First-principles data

CuAl3P2Se2 in P-4m2, +2% biaxial strain in the (001) plane
functional: PBEsol
energy relative to the unstrained cell: 5.218 meV/atom
mean in-plane stress, positive in tension: 1.972 GPa

Mg2GaSi in Amm2, -2.25% uniaxial strain along [100], other dimensions held
functional: SevenNet-l3i5 (machine-learned potential)
energy relative to the unstrained cell: 2.751 meV/atom
uniaxial stress, positive in tension: -2.029 GPa

silicon (Si) in No. 12, under biaxial strain of +4.5% in the (001) plane, other dimensions fixed
functional: PET-OMAD-S (machine-learned potential)
energy relative to the unstrained cell: 43.99 meV/atom
mean in-plane stress, positive in tension: 6.894 GPa

BeZnSTe in R3m, -0.8% uniaxial strain along [0001]
functional: mBEEF
energy relative to the unstrained cell: 0.437 meV/atom
uniaxial stress, positive in tension: -0.951 GPa

Al1 As1 In1 Sb1 in No. 25, -2.4% isotropic strain within the (100) plane
functional: PBEsol
energy relative to the unstrained cell: 11.59 meV/atom
mean in-plane stress, positive in tension: -2.648 GPa

CsKRb2Li4Te4 in I4mm, -1.5% biaxial strain in the (001) plane
functional: r2SCAN
energy relative to the unstrained cell: 1.599 meV/atom
mean in-plane stress, positive in tension: -0.525 GPa

YInGe2O7 in C2, -2% biaxial strain in the (001) plane
functional: r2SCAN
energy relative to the unstrained cell: 6.379 meV/atom
mean in-plane stress, positive in tension: -3.852 GPa

calcium peroxide (CaO2) in No. 15, +3% strain along [010], no Poisson relaxation
functional: LDA
energy relative to the unstrained cell: 5.894 meV/atom
uniaxial stress, positive in tension: 5.211 GPa

Mg3 Nb2 O8 in No. 12, -4.5% uniaxial strain parallel to [001]
functional: r2SCAN
energy relative to the unstrained cell: 11.35 meV/atom
uniaxial stress, positive in tension: -6.692 GPa

Br1 F2 K3 in No. 71, +1.5% uniaxial strain parallel to [100]
functional: r2SCAN
energy relative to the unstrained cell: 0.377 meV/atom
uniaxial stress, positive in tension: 0.318 GPa

Ba1 Cl3 S3 Sr2 Tl3 in No. 8, under biaxial strain of +2% in the (001) plane, other dimensions fixed
functional: PBEsol
energy relative to the unstrained cell: 4.353 meV/atom
mean in-plane stress, positive in tension: 1.081 GPa

KIrS2 in R3m, +1.5% uniaxial strain along [0001]
functional: SCAN
energy relative to the unstrained cell: 1.188 meV/atom
uniaxial stress, positive in tension: 1.315 GPa

B2 RuAl in Pm-3m, -0.75% biaxial strain in the (110) plane
functional: PET-MAD-S 1.6 (machine-learned potential)
energy relative to the unstrained cell: 1.846 meV/atom
mean in-plane stress, positive in tension: -3.047 GPa

As1 Ba4 Bi1 O8 in No. 65, +1.5% strain along [100], no Poisson relaxation
functional: MACE-MPA-0 (machine-learned potential)
energy relative to the unstrained cell: 1.569 meV/atom
uniaxial stress, positive in tension: 1.865 GPa

ilmenite-type magnesium metagermanate in No. 148, -3% uniaxial strain parallel to [0001]
functional: r2SCAN
energy relative to the unstrained cell: 7.982 meV/atom
uniaxial stress, positive in tension: -8.783 GPa

Ca1 Ge2 Se4 Sr1 in No. 10, under biaxial strain of +2.4% in the (001) plane, other dimensions fixed
functional: PET-OMat-S (machine-learned potential)
energy relative to the unstrained cell: 9.877 meV/atom
mean in-plane stress, positive in tension: 2.394 GPa